Ta2NbN3 in P-62m (uniaxial strain ∥ [0001]: +2%) was studied in GGA-PBE, where its near-Fermi-level density of states (DOS, window half-width ≈ 0.4 eV) equals 0.110 states/eV per atom.

Within r2SCAN+rVV10, W3SnS4Se4 in Pmm2 is found to have a near-Fermi-level density of states (DOS, window half-width ≈ 0.4 eV) of 0.213 states/eV per atom.